the vapor-phase elimination of atomic Cl from Si(GeH3)Cl3 to give Si(GeH3)Cl2 was studied in CCSD(T)//ωB97X-D3(BJ) (remark: not checked against measurements), where its BDE(0 K) equals 4.60 eV.
Within transition-state theory on r²SCAN+rVV10, one HCl molecule on free-standing monolayer h-BN with a ten-atom hole (two fused rings) whose 8 rim atoms each carry one H (the relaxed defect's two sides differ, and one is called the upper) (remark: not checked against measurements; rough, by a factor of ten or more; no tunnelling) is found to have a log10(rate/s⁻¹) for single-pore barrier crossing from the gas (p = 1 bar, T = 25 °C) of 1.7, a log10 of the permeation rate prefactor (s⁻¹ per pore, from the gas phase at 1 bar, 25 °C) of 4.9, a log10(rate/s⁻¹) for single-pore barrier crossing from the gas (p = 1 bar, T = 400 °C) of 4.0 and a log10 of the permeation rate prefactor (s⁻¹ per pore, from the gas phase at 1 bar, 400 °C) of 5.4.
the aqueous equilibrium [Mn(H2O)6]²⁺ + C6H4O2²⁻ ⇌ [Mn(C6H4O2)(H2O)4] + 2 H2O (ligand, in any protonation state: catecholate) was studied in ωB97M-V/SMD//B3LYP-D4 with no outer waters (remark: this method missed its lab check; the method's mean absolute error on like measurements is 8.1 log units), where its decadic logarithm of the complexation constant at 25 °C equals 22.4 and its standard-state reaction Gibbs free energy (25 °C) equals -128.1 kJ/mol.
Within r²SCAN + T-matrix and Boltzmann transport, Hf on Sn's site in rutile SnO2 in P42/mnm (neutral, averaged over directions) (remark: this method missed its lab check) is found to have a defect density required to reduce the lattice thermal conductivity by 10% at 300 K of 4.2e+19 cm^-3 and a defect density required to reduce the lattice thermal conductivity by 50% at 300 K of 8.4e+20 cm^-3.
(cyclopentadienyl)tris(dimethylamido)hafnium adsorbed on a full inhibitor layer of pivalic acid (bound by tBuCOOH + OH* → C5H9O2* + H2O; 2.8 per nm²) on a-SiO2 (4.1 OH/nm²) (1.45 nm² periodic slab, gas held at 10 Pa) was studied in transition-state theory on optB88-vdW//r²SCAN+rVV10 (remark: not checked against measurements; one patch of a glass that a learned potential made; the slab has a lower form; with estimated vibrations), where its log10 of the equilibrium site occupancy (fraction of sites) by the intact molecule at 250 °C, neglecting reactions equals -3.8.
Within r2SCAN, Al migration by the vacancy mechanism in Rh in Fm-3m (on Rh's site, paired with a vacancy of Rh) (remark: this method missed its lab check on differences between solutes) is found to have a Q with thermal equilibrium vacancies of 3.49 eV and an activation energy for diffusion with a frozen-in vacancy concentration of 1.64 eV.
Within PBEsol, random substitution of nitrogen by carbon in tantalum heminitride in P-3m1 (concentration 36% on the nitrogen sublattice, 12.1 per 100 sites overall) is found to have a shortest C–C distance of 3.08 angstrom, a shortest C–N distance of 3.08 angstrom, a shortest C–Ta distance of 2.16 angstrom, a shortest N–N distance of 3.08 angstrom, a shortest N–Ta distance of 2.15 angstrom and a shortest Ta–Ta distance of 2.96 angstrom.
Within PBE0-D3(BJ)//ωB97X-D3(BJ), the SeF2⁺ + F + 2e⁻ channel in electron ionization of gaseous SeF3 (remark: not checked against measurements) is found to have a thermochemical threshold at 0 K of 12.52 eV.
WF6 adsorbed on a full inhibitor layer of butanethiol (bound by BuSH → C4H9S* + ½ H2; 5.6 per nm²) on bare (100) face of TiN (slab cell with a surface area of 1.78 nm²) was studied in transition-state theory on rev-vdW-DF2//r²SCAN+rVV10 (remark: not checked against measurements; its electronic state is in doubt; the reference layer relaxed to a lower form; with estimated vibrations), where its log10(k_des/s⁻¹) for molecular desorption at 250 °C equals 12.9.
Within LAK on r²SCAN geometries, an O atom (bonded to 2 In, 1 Ga and 1 Zn; 3.82 Å from the defect) at an O vacancy (charge 0; the missing O was bonded to 3 In and 1 Ga; nearest metals In at 1.5 Å, In at 2.1 Å, In at 2.4 Å, Ga at 2.8 Å and In at 3.7 Å) in amorphous InGaZnO4 cooled from the melt at 270 K/ps (remark: such values missed their lab check; a learned potential made the glass) is found to have a ¹⁷O QCC (C_Q) of 3.33 MHz.
Within ωB97M-V/SMD//B3LYP-D4 with no outer waters, [As(OH)3](aq) + C4H6O6 ⇌ [As(C4H4O6)(OH)](aq) + 2 H2O (ligand, in any protonation state: L-tartrate) (remark: not checked against measurements, and ωB97M-V/SMD's mean absolute error on binding constants is 8.1 log units) is found to have a log10 equilibrium constant (25 °C) of 1.5 and a standard-state reaction Gibbs free energy (25 °C) of -8.3 kJ/mol.
Within scalar-relativistic MP2, the Zr–Re pair (neutral atoms, isolated) (ΔE = E_pair − ΣE_atom, lowest electronic state identified) (remark: not checked against measurements; lacks spin-orbit coupling, which matters here; far from CCSD(T), as second order isn't enough) is found to have an energy relative to the separated atoms at R = 1.4 Å of 23.39 eV, an energy relative to the separated atoms at R = 1.5 Å of 10.40 eV, an energy relative to the separated atoms at R = 1.6 Å of 2.527 eV and an energy relative to the separated atoms at R = 1.8 Å of -4.760 eV.
the gas-phase reaction Al(CH3CH(CH3)O)(CH3)2 + cyclo[OSiH2OSiH2OSiH2] → Al(OSiH2OSiH2OSiH2OCH(CH3)2)(CH3)2 (second reactant: a molecular model of a siloxane ring of three Si; surface modeled: silica) was studied in transition-state theory with Eckart tunneling on PBE0-D3(BJ)//ωB97X-D3(BJ) (remark: not checked against measurements; overstated, as the saddle lies below the reactants), where its log10 k at 100 °C (high-pressure limit, k in cm³ molecule⁻¹ s⁻¹) equals -9.6, its log10 k at 200 °C (high-pressure limit, k in cm³ molecule⁻¹ s⁻¹) equals -9.5, its log10 k at 300 °C (high-pressure limit, k in cm³ molecule⁻¹ s⁻¹) equals -9.7 and its log10 k at 400 °C (high-pressure limit, k in cm³ molecule⁻¹ s⁻¹) equals -10.4.
An In atom (neighbours O at 2.08, 2.10, 2.27 and 2.46 Å; H at 2.19 Å; nearest metal Ga at 2.67 Å; 1.89 Å from the defect) at an O vacancy holding one H (charge 0; as H on metal; the missing O was bonded to 1 In and 2 Ga; nearest metals In at 1.9 Å, Ga at 2.0 Å, Ga at 2.3 Å, Ga at 3.2 Å and Ga at 3.6 Å) in a-In-Ga-O (cation ratio In:Ga = 1:5) was studied in LAK on r²SCAN geometries (remark: a learned potential made the glass; this form is never the stable one in HSE06), where its s-projected atomic spin population (PAW sphere) equals 0.084 electrons, its p-orbital spin population in the atom's PAW sphere equals 0.073 electrons and its d-orbital spin population in the atom's PAW sphere equals 0.010 electrons.
Within HSE06, free-standing 2H-MoTe2 monolayer with N replacing one Te atom and a neighbouring Te atom missing from the same plane (remark: such sites, shapes and spins missed their lab check) is found to have a total spin magnetisation (q = +1) of 2 Bohr magnetons, a separation between the N atom and its closest neighbour, Mo, for q = +1 of 1.85 angstrom, a q_Bader(N), charge state +1 of -1.21 e, a total spin magnetisation (q = 0) of 1 Bohr magnetons, a separation between the N atom and its closest neighbour, Mo, for q = 0 of 1.89 angstrom and a q_Bader(N), charge state 0 of -1.22 e.
the oxidation of the Si–H bond in the silicon cluster model Si(SiH3)3–H by aqueous H2O2 (3 additional explicit water molecules, 1 M etchant, stepwise oxidation) was studied in ωB97M-V/SMD//B3LYP-D4 (remark: this method missed its lab check), where its relative electronic energy of the pre-reactive complex (separated reactants set to zero) equals -22.7 kJ/mol, its electronic energy of TS1 (Si–O bond formation and 2 H transfers) relative to the separated reactants equals 63.2 kJ/mol, its electronic energy of INT (adduct) relative to infinitely separated reactants equals 64.1 kJ/mol, its electronic energy of the second transition state relative to the separated reactants (H-O forms, Si-H breaks and O-O breaks) equals 106.1 kJ/mol and its ΔE_el(separated reactants → product complex) equals -434.1 kJ/mol.